Computed values

compound & system & functional & remark & IR intensity per cell with the field normal to the surface [km/mol] \\
\hline
amorphous Si3N4 with 4.3 F and 4.3 NH per nm² & band of the Si-F stretch of F bonded to Si (the higher in wavenumber of 2 such; one mode per cell), 1.2 nm² cell & DFT (PBEsol) & not checked against measurements; one small patch, and a learned potential made the glass & 110 \\
α-cristobalite SiO$_{2}$(101) with a single-silanol density of 4.9 nm⁻² & band of the Si-O stretch of O bonded to Hf and Si (mixed with the Hf-O stretch of O bonded to Hf and Si; one mode per cell) at the reacting site before the step Hf-O-H* + ZrCl4 → Hf-O-ZrCl3* + HCl (earlier: HfCl4 binds at O-H and loses Cl as HCl, then H2O replaces the grafted group's Cl with OH, releasing HCl (three times)), simulation cell of 1.6 nm² & rev-vdW-DF2 & not checked against measurements & 470 \\